hybrid DFT (HSE06) run on zinc platinum oxide Zn₂PtO₄ (Cmm2) finished: V/N = 11.2 Å3/atom
DFT (r2SCAN) run on Co-Au-Hg-Sn compound Co₃Au₃HgSn₄ (C2/m) finished: V/N = 18.2 Å3/atom
DFT (r2SCAN) run on Ni-Pd compound NiPd₃ (Pm3̄m) finished: V/N = 14.0 Å3/atom
r2SCAN+rVV10 run on Rb3Hf2I7 (C2/c) finished: V/N = 39.4 Å3/atom
DFT (r2SCAN) run on TaAl₂Ga₆NaN₁₀ (R3m) finished: V/N = 11.3 Å3/atom
hybrid DFT (HSE06) run on Mo-Ga-Al compound MoGaAl (I4₁/amd) finished: V/N = 14.9 Å3/atom
HSE06+D3 run on W7S30 (P1) finished: V/N = 21.4 Å3/atom
r2SCAN+rVV10 run on cesium platinum oxide Cs₂PtO₂ (I4/mmm) finished: V/N = 26.9 Å3/atom
DFT (r2SCAN) run on CsSc4Ir2Sn2 (P4/mmm) finished: V/N = 27.5 Å3/atom
DFT (r2SCAN) run on MnFeCoSi (F-43m) finished: V/N = 10.8 Å3/atom
DFT (r2SCAN) run on MnFe4Co2Al (Pmma) finished: V/N = 12.0 Å3/atom
DFT (r2SCAN) run on Si₂O₃S₂ (C2/c) finished: V/N = 17.4 Å3/atom